With GGA-PBEsol, we obtain for the (100) face of dimanganese antimonide (Mn₂Sb) (P4/nmm, tetragonal) (3.9 Å slab) (remark: not the ground state) a mean distance to the closest neighbouring atom of 2.642 angstrom, a z_max − z_min of the slab's atomic positions of 2.882 angstrom and a separation of the closest pair of atoms of 2.622 angstrom.

Calculations on the (111) face of L12 Pt₃Mn (9.1 Å slab) with GGA-PBE yield a mean distance to the closest neighbouring atom of 2.735 angstrom, a z_max − z_min of the slab's atomic positions of 6.846 angstrom and a separation of the closest pair of atoms of 2.712 angstrom.

With PBE+D3(BJ), we obtain for a sheet of Bi2Sb4Se6Te3 (C2/m) (2 layers) a mean distance to the closest neighbouring atom of 2.871 angstrom, a distance between the outermost atomic planes of 16.93 angstrom and an average interlayer distance d of 9.657 angstrom.

With r²SCAN, we obtain for the (100) face of Ag₂HgSiTe₄ (I4̄2m, tetragonal) (15.7 Å slab) a mean distance to the closest neighbouring atom of 2.614 angstrom, a z_max − z_min of the slab's atomic positions of 15.98 angstrom and a separation of the closest pair of atoms of 2.463 angstrom.

With GGA-PBE, we obtain for the (11-20) surface of HfSi (P63/mmc) (9.3 Å film) a mean distance to the closest neighbouring atom of 2.658 angstrom, a z_max − z_min of the slab's atomic positions of 7.542 angstrom and a separation of the closest pair of atoms of 2.617 angstrom.

Calculations on the (101̄0) face of TaSiC₂ (P6₃mc, hexagonal) (5.5 Å slab) with GGA-PBEsol yield a mean distance to the closest neighbouring atom of 1.915 angstrom, a z_max − z_min of the slab's atomic positions of 3.921 angstrom and a separation of the closest pair of atoms of 1.834 angstrom.

Calculations on a sheet of 1T-PtS2 (P-3m1) (4 layers) with rev-vdW-DF2 yield a mean distance to the closest neighbouring atom of 2.400 angstrom, a distance between the outermost atomic planes of 17.17 angstrom and an average interlayer distance d of 4.903 angstrom.

With GGA-PBE, we obtain for the (110) face of CsCl-type caesium auride (Pm3̄m, cubic) (6.2 Å slab) a mean distance to the closest neighbouring atom of 3.646 angstrom, a z_max − z_min of the slab's atomic positions of 3.099 angstrom and a separation of the closest pair of atoms of 3.646 angstrom.

With GGA-PBEsol, we obtain for the (010) face of Hg₂ZnSTe₂ (Imm2, orthorhombic) (8.8 Å slab) a mean distance to the closest neighbouring atom of 2.562 angstrom, a z_max − z_min of the slab's atomic positions of 7.293 angstrom and a separation of the closest pair of atoms of 2.378 angstrom.

With PBE+D3(BJ), we obtain for a 2D sheet of TaNbWS₆ (Cm, monoclinic) (2 layers thick) a mean distance to the closest neighbouring atom of 2.437 angstrom, a distance between the outermost atomic planes of 9.123 angstrom and an average interlayer distance d of 5.951 angstrom.

Calculations on the (112̄0) face of PbGeCSi (R3m, rhombohedral) (7.7 Å slab) with GGA-PBE yield a mean distance to the closest neighbouring atom of 2.063 angstrom, a z_max − z_min of the slab's atomic positions of 6.783 angstrom and a separation of the closest pair of atoms of 1.774 angstrom.

Calculations on a 2D sheet of GeAsSe (Pnna, orthorhombic) (3 layers thick) with PBE+D3(BJ) yield a mean distance to the closest neighbouring atom of 2.411 angstrom, a distance between the outermost atomic planes of 15.01 angstrom and an average interlayer distance d of 5.810 angstrom.

Calculations on the (110) surface of fcc La (Fm-3m) (10.9 Å film) with GGA-PBEsol yield a mean distance to the closest neighbouring atom of 3.527 angstrom, a z_max − z_min of the slab's atomic positions of 8.833 angstrom and a separation of the closest pair of atoms of 3.502 angstrom.

With GGA-PBE, we obtain for the (0001) face of AgCu₃O₂ (R3̄m, rhombohedral) (12.3 Å slab) a mean distance to the closest neighbouring atom of 1.924 angstrom, a z_max − z_min of the slab's atomic positions of 11.32 angstrom and a separation of the closest pair of atoms of 1.825 angstrom.

With GGA-PBE, we obtain for the (001) face of titanium(IV) oxide(B) (6.3 Å slab) a mean distance to the closest neighbouring atom of 1.867 angstrom, a z_max − z_min of the slab's atomic positions of 4.648 angstrom and a separation of the closest pair of atoms of 1.804 angstrom.

With GGA-PBE, we obtain for the (010) face of Zr₃WRu₂Si₃ (Amm2, orthorhombic) (5.9 Å slab) a mean distance to the closest neighbouring atom of 2.566 angstrom, a z_max − z_min of the slab's atomic positions of 4.502 angstrom and a separation of the closest pair of atoms of 2.412 angstrom.

With GGA-PBE, we obtain for the (11-20) surface of NaCrSe2 (R-3m) (3.8 Å film) a mean distance to the closest neighbouring atom of 2.542 angstrom, a z_max − z_min of the slab's atomic positions of 2.211 angstrom and a separation of the closest pair of atoms of 2.414 angstrom.

With GGA-PBE, we obtain for the (010) face of zirconium titanate (ZrTiO₄) (P2₁2₁2, orthorhombic) (12.8 Å slab) a mean distance to the closest neighbouring atom of 1.919 angstrom, a z_max − z_min of the slab's atomic positions of 11.96 angstrom and a separation of the closest pair of atoms of 1.821 angstrom.

With GGA-PBEsol, we obtain for the (010) face of TaVO₅ (P2₁/m, monoclinic) (9.3 Å slab) a mean distance to the closest neighbouring atom of 1.791 angstrom, a z_max − z_min of the slab's atomic positions of 8.541 angstrom and a separation of the closest pair of atoms of 1.593 angstrom.

With GGA-PBE, we obtain for the (11-20) surface of In2AlP3 (P3m1) (6.2 Å film) a mean distance to the closest neighbouring atom of 2.453 angstrom, a z_max − z_min of the slab's atomic positions of 4.704 angstrom and a separation of the closest pair of atoms of 2.335 angstrom.

With GGA-PBEsol, we obtain for the (112̄0) face of gallium mononitride (GaN) (R3̄m, rhombohedral) (9.4 Å slab) a mean distance to the closest neighbouring atom of 1.691 angstrom, a z_max − z_min of the slab's atomic positions of 7.805 angstrom and a separation of the closest pair of atoms of 1.405 angstrom.

Calculations on the (001) face of GaAl₂ (Immm, orthorhombic) (8.7 Å slab) with GGA-PBE yield a mean distance to the closest neighbouring atom of 2.788 angstrom, a z_max − z_min of the slab's atomic positions of 6.838 angstrom and a separation of the closest pair of atoms of 2.786 angstrom.

Calculations on the (101̄0) face of AlVC₂ (P6₃mc, hexagonal) (5.7 Å slab) with GGA-PBEsol yield a mean distance to the closest neighbouring atom of 1.953 angstrom, a z_max − z_min of the slab's atomic positions of 4.754 angstrom and a separation of the closest pair of atoms of 1.895 angstrom.

With r2SCAN+rVV10, we obtain for a 2D sheet of r-boron nitride (2 layers thick) a mean distance to the closest neighbouring atom of 1.443 angstrom, a distance between the outermost atomic planes of 3.293 angstrom and an average interlayer distance d of 3.291 angstrom.